At the SCAN+rVV10 level, V3Se (I-42m) shows an average DOS within approximately ±0.4 eV of the Fermi level of 0.823 states/eV per atom.
According to optB88-vdW, NbMo2Pt2Al6 (Cm) has an average DOS within approximately ±0.4 eV of the Fermi level of 0.658 states/eV per atom.
According to WC, CoAg3Au3In5 (P3m1) has an average DOS within approximately ±0.4 eV of the Fermi level of 0.635 states/eV per atom, a spin polarization ratio near the Fermi energy of -40.10 % and a maximum spin magnetic moment on a single atom of 1.788 μ_B.
At the PBEsol level, alpha-pentatantalum trisilicide (I4/mcm) shows an average DOS within approximately ±0.4 eV of the Fermi level of 0.516 states/eV per atom, a GH of 122.8 GPa, a Young's modulus (Voigt–Reuss–Hill average) of 311.5 GPa, a C11 of 433.7 GPa, a C12 of 146.9 GPa and a C13 of 123.8 GPa.